We ran GGA-PBEsol on Zr3FeRh2 in P4/mmm and found that its frequency of the lowest Γ-point optical mode (negative values denote imaginary frequencies) is 64.47 cm⁻¹.
We ran PET-OMat-S (machine-learned potential) on CdScSe2 in R-3m and found that its frequency of the lowest Γ-point optical mode (negative values denote imaginary frequencies) is 53.96 cm⁻¹.
When Li2Be2PSb in P4mm is calculated with PET-OMAD-S (machine-learned potential), the frequency of the lowest Γ-point optical mode (negative values denote imaginary frequencies) is 109.7 cm⁻¹.
When Li2CaI4 in C2/m is calculated with r2SCAN+D3(BJ)-ATM, the frequency of the lowest Γ-point optical mode (negative values denote imaginary frequencies) is 36.87 cm⁻¹, the ⟨ε_∞⟩ is 3.324 and the orientationally averaged refractive index in the long-wavelength limit is 1.823.
When In3Al2N2P3 in R3m (-1.2% uniaxial strain along [1-100]) is calculated with r²SCAN, the frequency of the lowest Γ-point optical mode (negative values denote imaginary frequencies) is 42.57 cm⁻¹.
When Ti3Pt4 in I4/mmm (+0.8% uniaxial strain along [100]) is calculated with MEAM (force field), the frequency of the lowest Γ-point optical mode (negative values denote imaginary frequencies) is 83.06 cm⁻¹.
We ran MACE-MPA-0 (machine-learned potential) on In4Al3Sb4As3 in R3m and found that its frequency of the lowest Γ-point optical mode (negative values denote imaginary frequencies) is 21.48 cm⁻¹.
When Hf4C in Pm-3m is calculated with r²SCAN, the frequency of the lowest Γ-point optical mode (negative values denote imaginary frequencies) is 82.65 cm⁻¹.
When AuAgF6 in R-3 is calculated with HSE, the frequency of the lowest Γ-point optical mode (negative values denote imaginary frequencies) is 40.80 cm⁻¹.
We ran vdW-DF3-opt1 on MgC2 in C2/m and found that its frequency of the lowest Γ-point optical mode (negative values denote imaginary frequencies) is 154.5 cm⁻¹.
When In2GaF5 in I4mm (+2% uniaxial strain along [110], other dimensions held) is calculated with r2SCAN+rVV10, the frequency of the lowest Γ-point optical mode (negative values denote imaginary frequencies) is 45.49 cm⁻¹.
We ran GGA-PBEsol on KAuTe in F-43m and found that its frequency of the lowest Γ-point optical mode (negative values denote imaginary frequencies) is 33.94 cm⁻¹.